compound & system & theory & remark & reactant adsorption energy (negative if bound) [eV] & energy of reaction ΔEr (reactants and products both separated) [eV] & relative energy of the adsorbed product state before desorption (separated reactants = 0) [eV] & energy required to desorb the gaseous product [eV] \\
\hline
hydroxylated α-cristobalite SiO2(101) (single silanols, 4.9 OH/nm²) & reaction Y-O-H* + ZnEt2 → Y-O-ZnEt* + C2H6 (next cycle's ligand exchange; following O-H* + YCp3 → O-Y(C5H5)2* + CpH and then O-Y(C5H5)2* + H2O → O-Y(C5H5)(OH)* + CpH and then O-Y(C5H5)(OH)* + H2O → O-Y(OH)2* + CpH; the grafted Y is bonded to three O and one OH of the surface), computational cell spanning 1.63 nm^2 & RPBE//r2SCAN+rVV10 & not checked against measurements; a surface group had already gained or lost an atom, unlike in the equation; the reference surface relaxed to a lower form; the starting fragment isn't quite the equation's & 0.26 & -0.72 & -0.47 & -0.25 \\